Formula	Symmetry	Functional	Debye temperature derived from elastic moduli [K]
barium magnesium copper antimonide Ba3Mg2Cu2Sb4	P-3m1, trigonal	r²SCAN	250.7
Sr2Se3	P-1	HSE	208.5